Relaxed structures from a DFT study of Ge on Y's site next to interstitial O in Y2O3 (Ia-3)

They can include metastable forms, forms that only their symmetry keeps from distorting, and reference structures, such as a clean host or a free molecule. Many lattices were held, and may come from another functional. Learned potentials proposed many of the starting structures, and made any amorphous part.

A supercell with the defect (1 Ge, 49 O and 31 Y atoms, charge +2, net moment 1 μB), relaxed in r2SCAN:
81
Lattice="0 10.6089 0 0 0 -10.6089 -10.6089 0 0" pbc="T T T"
Y -0.008 0.037 -10.603
Y -7.951 8.303 -10.605
O -6.638 1.457 -9.866
O -3.802 3.966 -9.575
O -9.129 6.717 -9.551
O -1.458 9.237 -9.554
O -4.331 6.895 -9.26
O -1.034 1.495 -9.224
O -9.609 3.869 -9.237
O -3.913 1.054 -9.098
O -6.694 4.271 -9.127
O -1.406 6.361 -9.12
O -6.551 9.39 -9.069
O -9.172 9.593 -8.926
O -7.436 1.394 -8.676
Y -5.259 2.719 -8.332
Y -0.039 7.913 -8.266
Y -8.308 5.308 -7.957
Y -2.99 5.322 -7.956
Y -2.289 0 -7.935
Ge -7.855 10.271 -7.892
Y -10.57 2.639 -7.64
Y -5.316 7.975 -7.626
O -8.97 0.755 -6.836
O -1.364 4.23 -6.843
O -6.7 6.416 -6.806
O -3.964 9.565 -6.797
O -4.244 3.825 -6.706
O -9.587 6.766 -6.67
O -1.058 9.093 -6.668
O -6.158 1.701 -6.557
O -7.029 9.396 -6.511
O -9.112 3.854 -6.365
O -3.84 6.698 -6.374
O -1.381 1.361 -6.347
Y -7.955 2.297 -5.268
Y -2.634 2.975 -5.33
Y -5.314 5.302 -5.318
Y -0.011 5.27 -5.304
Y -8.011 7.597 -5.292
Y -2.652 8.276 -5.302
Y -10.569 10.541 -5.284
Y -5.278 10.597 -5.275
O -3.81 1.355 -4.292
O -6.807 3.917 -4.266
O -1.492 6.664 -4.269
O -9.082 9.209 -4.193
O -6.363 6.815 -3.953
O -9.557 1.473 -3.941
O -1.057 3.784 -3.944
O -4.27 9.116 -3.942
O -6.667 1.025 -3.806
O -3.934 4.244 -3.841
O -9.237 6.338 -3.832
O -1.355 9.546 -3.811
Y -5.301 2.655 -2.985
Y -10.606 7.938 -2.972
Y -2.964 0 -2.673
Y -7.614 5.313 -2.668
Y -2.325 5.291 -2.669
Y -8.272 0.001 -2.61
Y -0.009 2.652 -2.326
Y -5.302 7.938 -2.329
O -1.36 1.033 -1.48
O -9.251 4.286 -1.513
O -3.935 6.345 -1.507
O -4.252 1.466 -1.368
O -6.363 3.83 -1.391
O -1.058 6.797 -1.386
O -6.64 9.548 -1.44
O -9.548 9.114 -1.303
O -1.498 3.923 -1.061
O -3.763 9.211 -1.08
O -9.108 1.397 -1.022
O -6.814 6.703 -1.042
Y -2.639 2.324 0
Y -8.037 3.096 -0.032
Y -5.315 5.318 -0.022
Y -0.029 5.327 -0.011
Y -2.636 7.612 -0.017
Y -5.168 10.521 -0.01

A supercell with the defect (1 Ge, 49 O and 31 Y atoms, charge +2, net moment 1 μB), relaxed in HSE06:
81
Lattice="0 10.6089 0 0 0 -10.6089 -10.6089 0 0" pbc="T T T"
Y -0.01 0.037 -10.605
O -6.626 1.464 -9.869
O -3.808 3.962 -9.578
O -9.134 6.714 -9.551
O -1.453 9.235 -9.551
O -4.32 6.89 -9.255
O -1.035 1.492 -9.226
O -9.601 3.87 -9.236
O -3.906 1.049 -9.106
O -6.694 4.279 -9.137
O -1.406 6.356 -9.12
O -6.554 9.366 -9.086
O -9.17 9.586 -8.922
O -7.409 1.379 -8.673
Y -5.258 2.721 -8.374
Y -0.04 7.908 -8.269
Y -8.31 5.307 -7.96
Y -2.997 5.319 -7.958
Ge -7.854 10.282 -7.914
Y -2.287 10.608 -7.938
Y -10.576 2.646 -7.641
Y -5.314 7.977 -7.629
O -8.95 0.763 -6.828
O -1.373 4.23 -6.84
O -6.7 6.424 -6.805
O -3.965 9.564 -6.782
O -4.256 3.815 -6.711
O -9.583 6.759 -6.672
O -1.061 9.089 -6.669
O -6.09 1.779 -6.497
O -7.016 9.428 -6.532
O -1.375 1.36 -6.352
O -9.123 3.851 -6.362
O -3.844 6.693 -6.374
Y -2.639 2.975 -5.33
Y -5.317 5.301 -5.32
Y -0.016 5.272 -5.304
Y -8.015 7.594 -5.294
Y -2.649 8.274 -5.302
Y -10.569 10.537 -5.291
Y -7.979 2.303 -5.243
Y -5.268 10.578 -5.242
O -3.815 1.35 -4.285
O -6.811 3.917 -4.262
O -1.49 6.663 -4.264
O -9.087 9.207 -4.199
O -6.366 6.815 -3.953
O -9.564 1.468 -3.94
O -1.061 3.786 -3.945
O -4.264 9.111 -3.933
O -6.675 1.027 -3.803
O -3.936 4.241 -3.846
O -9.235 6.342 -3.839
O -1.356 9.544 -3.816
Y -5.304 2.655 -2.985
Y 0 7.937 -2.977
Y -7.614 5.313 -2.666
Y -2.324 5.29 -2.668
Y -2.963 10.604 -2.665
Y -8.281 10.605 -2.609
Y -0.013 2.652 -2.321
Y -5.303 7.934 -2.323
O -1.363 1.033 -1.474
O -9.248 4.277 -1.51
O -3.933 6.347 -1.504
O -4.247 1.463 -1.372
O -6.362 3.836 -1.393
O -1.057 6.793 -1.386
O -6.646 9.54 -1.446
O -9.551 9.114 -1.307
O -1.495 3.921 -1.062
O -3.767 9.211 -1.074
O -9.121 1.394 -1.032
O -6.811 6.701 -1.044
Y -2.638 2.315 -0.003
Y -8.033 3.082 -0.03
Y -5.317 5.323 -0.026
Y -0.027 5.323 -0.012
Y -2.634 7.61 -0.016
Y -7.954 8.299 -0.001
Y -5.181 10.528 -0.017

A supercell with the defect (1 Ge, 49 O and 31 Y atoms, charge +2, net moment 1 μB), relaxed in PBEsol:
81
Lattice="0 10.6089 0 0 0 -10.6089 -10.6089 0 0" pbc="T T T"
Y -0.014 0.042 -10.607
O -6.666 1.438 -9.858
O -3.805 3.966 -9.562
O -1.453 9.239 -9.552
O -9.133 6.714 -9.55
O -4.318 6.887 -9.251
O -1.05 1.494 -9.226
O -9.606 3.873 -9.239
O -3.928 1.063 -9.104
O -6.693 4.256 -9.127
O -1.403 6.365 -9.126
O -6.543 9.385 -9.074
O -9.171 9.577 -8.933
O -7.463 1.392 -8.714
Y -5.256 2.723 -8.287
Y -0.038 7.913 -8.268
Y -8.312 5.306 -7.956
Y -2.992 5.327 -7.953
Y -2.286 -0.001 -7.936
Ge -7.853 10.249 -7.87
Y -10.583 2.65 -7.636
Y -5.31 7.966 -7.615
O -8.987 0.744 -6.837
O -1.363 4.233 -6.834
O -6.697 6.407 -6.795
O -3.959 9.562 -6.795
O -4.228 3.844 -6.701
O -9.58 6.76 -6.671
O -1.065 9.102 -6.672
O -6.191 1.651 -6.584
O -7.027 9.356 -6.5
O -1.383 1.366 -6.352
O -9.119 3.849 -6.373
O -3.843 6.703 -6.371
Y -5.276 0.025 -5.299
Y -7.927 2.286 -5.291
Y -2.63 2.988 -5.323
Y -5.309 5.304 -5.311
Y -0.005 5.271 -5.301
Y -8.01 7.585 -5.286
Y -2.656 8.288 -5.301
Y -10.572 10.546 -5.283
O -3.81 1.367 -4.284
O -6.794 3.918 -4.262
O -1.482 6.67 -4.265
O -9.095 9.206 -4.191
O -9.548 1.467 -3.945
O -1.056 3.796 -3.94
O -6.363 6.806 -3.945
O -4.27 9.133 -3.942
O -6.666 1.031 -3.808
O -3.927 4.245 -3.84
O -9.234 6.34 -3.832
O -1.36 9.546 -3.818
Y -5.301 2.659 -2.992
Y 0 7.941 -2.98
Y -2.973 0.002 -2.679
Y -7.602 5.315 -2.669
Y -2.316 5.296 -2.667
Y -8.279 0.005 -2.62
Y -0.006 2.654 -2.326
Y -5.3 7.94 -2.327
O -1.361 1.039 -1.476
O -9.248 4.289 -1.508
O -3.931 6.35 -1.496
O -4.252 1.458 -1.368
O -6.361 3.842 -1.392
O -1.059 6.795 -1.386
O -6.642 9.548 -1.438
O -9.546 9.125 -1.305
O -1.489 3.923 -1.065
O -3.767 9.21 -1.083
O -9.11 1.405 -1.026
O -6.802 6.706 -1.041
Y -2.646 2.325 0
Y -8.04 3.119 -0.044
Y -5.31 5.316 -0.015
Y -0.03 5.331 -0.011
Y -2.634 7.608 -0.015
Y -7.952 8.308 0
Y -5.161 10.515 -0.018

A supercell with the defect (1 Ge, 49 O and 31 Y atoms, charge +2, net moment 1 μB), relaxed in RPBE:
81
Lattice="0 10.6089 0 0 0 -10.6089 -10.6089 0 0" pbc="T T T"
Y -0.012 0.039 -10.605
Y -2.644 2.329 -10.606
Y -7.949 8.3 -10.605
O -6.663 1.443 -9.892
O -3.794 3.971 -9.572
O -9.122 6.709 -9.556
O -1.47 9.242 -9.558
O -4.332 6.911 -9.264
O -1.038 1.503 -9.227
O -9.616 3.862 -9.241
O -3.928 1.054 -9.085
O -6.689 4.272 -9.118
O -1.402 6.357 -9.114
O -6.537 9.376 -9.069
O -9.184 9.584 -8.929
O -7.478 1.404 -8.728
Y -5.261 2.72 -8.298
Y -0.041 7.911 -8.263
Y -8.306 5.307 -7.955
Y -2.984 5.322 -7.952
Ge -7.862 10.26 -7.871
Y -2.29 10.608 -7.931
Y -10.568 2.636 -7.637
Y -5.312 7.969 -7.622
O -9.005 0.764 -6.843
O -1.357 4.235 -6.849
O -6.695 6.405 -6.808
O -3.964 9.569 -6.807
O -4.237 3.828 -6.7
O -9.588 6.773 -6.666
O -1.057 9.088 -6.665
O -6.18 1.669 -6.574
O -7.037 9.377 -6.484
O -9.103 3.856 -6.363
O -3.831 6.696 -6.368
O -1.393 1.359 -6.339
Y -5.279 0.014 -5.294
Y -7.933 2.294 -5.281
Y -2.63 2.978 -5.327
Y -5.31 5.303 -5.313
Y -0.006 5.269 -5.303
Y -8.01 7.593 -5.286
Y -2.655 8.278 -5.299
Y -10.573 10.545 -5.276
O -3.799 1.359 -4.293
O -6.807 3.923 -4.268
O -1.495 6.663 -4.273
O -9.077 9.213 -4.191
O -6.355 6.822 -3.954
O -9.556 1.479 -3.945
O -1.051 3.78 -3.946
O -4.278 9.116 -3.948
O -6.661 1.023 -3.792
O -3.933 4.25 -3.83
O -9.238 6.335 -3.823
O -1.355 9.55 -3.803
Y -5.299 2.657 -2.981
Y -10.605 7.94 -2.971
Y -2.966 0.004 -2.678
Y -7.607 5.317 -2.67
Y -2.323 5.293 -2.669
Y -8.268 0.005 -2.61
Y -0.007 2.651 -2.331
Y -5.299 7.94 -2.333
O -1.357 1.03 -1.488
O -9.253 4.296 -1.524
O -3.935 6.342 -1.512
O -4.258 1.468 -1.359
O -6.354 3.833 -1.39
O -1.052 6.805 -1.382
O -6.634 9.553 -1.443
O -9.552 9.108 -1.298
O -1.503 3.925 -1.058
O -3.749 9.211 -1.082
O -9.1 1.4 -1.018
O -6.816 6.702 -1.036
Y -8.042 3.118 -0.046
Y -5.309 5.318 -0.017
Y -0.031 5.328 -0.011
Y -2.632 7.613 -0.017
Y -5.151 10.504 -0.006
